Computed values

We ran r²SCAN+rVV10 on GaLuH (Cmcm) and found that its mean atomic volume is 14.3 Å3/atom.
When NbHf2Sb (I-4) is calculated with r2SCAN, the mean atomic volume is 21.2 Å3/atom.